Formula, Space group, Functional, Volume-normalized absorption cross section of a small nanosphere in water (400–700 nm) [μm²/μm³], Volume-normalized absorption cross section of a small nanosphere in water (700–1350 nm) [μm²/μm³]
NiCu3, #62, r2SCAN, 18, 4.0
La4Bi2N2Se, C2/m, r2SCAN+rVV10, 6.9, 5.0
RhGaSb, #216, r2SCAN, 19, 7.0
AgZn2GaSe4, #6, r2SCAN, 2.9, 0.86
Sc2PtP, #38, r2SCAN, 11, 6.4
Cu3Zn, #59, r2SCAN, 24, 1.8
Ru2AlAs, #123, r2SCAN, 12, 7.2
Sr2PtZn4Ga3, #115, r2SCAN, 21, 5.0
CaNi6Sb4, #187, r2SCAN, 17, 7.2
MgRuSb, #62, r2SCAN, 14, 4.9
Hf3TaRu2, #123, r2SCAN, 14, 4.2
Zr2N, #166, r2SCAN, 17, 6.1
Ti2NiP2, #194, r2SCAN, 15, 4.8
Sc12Cu6In, #204, r2SCAN, 25, 4.8
Pd2AgAl8, C2/m, r2SCAN, 8.7, 3.8
Li3Ba2MgBi4, #115, r2SCAN+rVV10, 8.4, 14
Ni6Zn5Si, #71, r2SCAN, 24, 5.6
Sc3PdAl3Ge2, #189, r2SCAN, 12, 4.3
NaLaPd2In4, #38, r2SCAN, 18, 5.5
BaRh2Al3, #63, r2SCAN, 23, 6.4
Sr3HgIn, #63, r2SCAN, 42, 6.3
Ca4LaY3Se8, #166, r2SCAN+rVV10, 11, 32
ZnInGa5, #123, r2SCAN, 3.3, 1.1
YbPtIn2, #63, r2SCAN, 16, 6.0